1. Sr2MgAlIn2 [P1]: vdW-DF3-opt2 density of states within about 0.4 eV of the Fermi level 0.458 states/eV per atom
2. FeIr2Rh2 [Cm]: r2SCAN+SOC (remark: not the ground state) density of states within about 0.4 eV of the Fermi level 0.923 states/eV per atom, largest spin moment on one atom 3.244 μB, largest orbital moment on one atom, in size 0.077 μB
3. Hf2ZrTa3Cr6 [Cmmm]: DFT (r2SCAN) density of states within about 0.4 eV of the Fermi level 0.885 states/eV per atom, spin polarisation near the Fermi level -76.10 %, largest spin moment on one atom 1.785 μB
4. YCuSi [Cmcm]: BEEF-vdW density of states within about 0.4 eV of the Fermi level 0.403 states/eV per atom
5. BaTaO3 [Cmmm], on the lattice of SrTaO3: GAM density of states within about 0.4 eV of the Fermi level 0.245 states/eV per atom
6. AuCu [Pmma]: hybrid DFT (HSE06) density of states within about 0.4 eV of the Fermi level 0.258 states/eV per atom
7. Sc6CoNi3Zn2 [I4mm], +1.6% biaxial strain in the (001) plane: optB86b-vdW density of states within about 0.4 eV of the Fermi level 0.726 states/eV per atom
8. As4Se3O4 [Amm2]: r2SCAN+D3(BJ) density of states within about 0.4 eV of the Fermi level 0.072 states/eV per atom
9. VSi [P2_13]: DFT-LDA density of states within about 0.4 eV of the Fermi level 0.616 states/eV per atom
10. Cr6Al2GaC3 [C2/m]: hybrid DFT (HSE06) density of states within about 0.4 eV of the Fermi level 0.228 states/eV per atom, spin polarisation near the Fermi level 18.47 %, largest spin moment on one atom 2.779 μB
11. TaAg [C2/m]: WC density of states within about 0.4 eV of the Fermi level 0.890 states/eV per atom
12. PtMg2 [Fm-3m]: DFT (r2SCAN) (remark: doubtful) density of states within about 0.4 eV of the Fermi level 0.307 states/eV per atom
13. Sc2Cu3RhSi4 [C222]: hybrid DFT (HSE06) density of states within about 0.4 eV of the Fermi level 0.329 states/eV per atom, highest zone-centre vibration of the computed cell 505.4 cm⁻¹, energy of mixing from ScRh2Si2 and ScCu2Si2 in the I4/mmm structure 31.81 meV/atom
14. CaMo2O5 [Pmmn], on the lattice of CaV2O5: SOGGA density of states within about 0.4 eV of the Fermi level 0.556 states/eV per atom
15. Sc2InAl3As6 [Pm]: r2SCAN+SOC density of states within about 0.4 eV of the Fermi level 0.260 states/eV per atom
16. Mo2IrCu [Fmmm]: HISS density of states within about 0.4 eV of the Fermi level 0.658 states/eV per atom, highest zone-centre vibration of the computed cell 249.0 cm⁻¹
17. Pd8SiGe3 [I4mm]: hybrid DFT (HSE06) density of states within about 0.4 eV of the Fermi level 0.149 states/eV per atom, energy of mixing from Pd2Si and Pd2Ge in the P4/nmm structure 2.440 meV/atom
18. Ti5NbC3N3 [P3m1]: optB88-vdW density of states within about 0.4 eV of the Fermi level 0.346 states/eV per atom
19. CdTiRuIr [Imm2]: DFT (r2SCAN) density of states within about 0.4 eV of the Fermi level 0.800 states/eV per atom, highest zone-centre vibration of the computed cell 226.7 cm⁻¹
20. Mg3HfZr2Ni6 [Immm]: mBEEF density of states within about 0.4 eV of the Fermi level 0.694 states/eV per atom
21. Ag3AuAl [Cm]: DFT (PBEsol) density of states within about 0.4 eV of the Fermi level 0.278 states/eV per atom, highest zone-centre vibration of the computed cell 270.7 cm⁻¹, energy of mixing from Au4Al and Ag4Al in the I4/m structure -24.09 meV/atom
22. B2 CuPd: DFT (PBEsol) density of states within about 0.4 eV of the Fermi level 1.125 states/eV per atom, shear modulus (Hill average) 54.10 GPa, Young's modulus (Hill average) 148.1 GPa, elastic constant C11 212.8 GPa, elastic constant C12 176.2 GPa, elastic constant C44 107.5 GPa
23. cubic tantalum carbide: DFT (PBEsol) density of states within about 0.4 eV of the Fermi level 0.310 states/eV per atom
24. Mo8Si3Ge [P422]: DFT (PBEsol) density of states within about 0.4 eV of the Fermi level 0.760 states/eV per atom, shear modulus (Hill average) 109.9 GPa, Young's modulus (Hill average) 288.1 GPa, highest zone-centre vibration of the computed cell 478.6 cm⁻¹, energy of mixing from Mo2Si and Mo2Ge in the I4/mcm structure 4.777 meV/atom, Poisson's ratio (Hill average) 0.311
25. Ba3Hf2TiP6 [C2/m]: DFT (PBEsol) density of states within about 0.4 eV of the Fermi level 0.266 states/eV per atom, shear modulus (Hill average) 42.99 GPa, Young's modulus (Hill average) 108.7 GPa, highest zone-centre vibration of the computed cell 318.9 cm⁻¹, energy of mixing from BaTiP2 and BaHfP2 in the R-3m structure 7.844 meV/atom, Poisson's ratio (Hill average) 0.264
26. Co3CuAl2 [P4mm]: DFT (r2SCAN) density of states within about 0.4 eV of the Fermi level 0.613 states/eV per atom, spin polarisation near the Fermi level -25.98 %, largest spin moment on one atom 1.754 μB
27. HfNb2O4 [I41/amd]: DFT-LDA density of states within about 0.4 eV of the Fermi level 0.315 states/eV per atom
28. zinc-blende gallium bismuthide: hybrid DFT (HSE06) density of states within about 0.4 eV of the Fermi level 0.053 states/eV per atom
29. PtMn [P4/mmm]: optB88-vdW density of states within about 0.4 eV of the Fermi level 0.585 states/eV per atom, largest spin moment on one atom 3.542 μB [measured: ordered moment = 4.3 μB (for Mn, neutron diffraction)]
30. HfSi2GeS8 [Cmm2]: TASK density of states within about 0.4 eV of the Fermi level 0.080 states/eV per atom
31. MnCoPtNi [P-1]: hybrid DFT (HSE06) density of states within about 0.4 eV of the Fermi level 0.286 states/eV per atom, spin polarisation near the Fermi level -34.12 %, largest spin moment on one atom 4.222 μB
32. Ta2CoRu5 [I4/mmm]: DFT (r2SCAN) density of states within about 0.4 eV of the Fermi level 1.045 states/eV per atom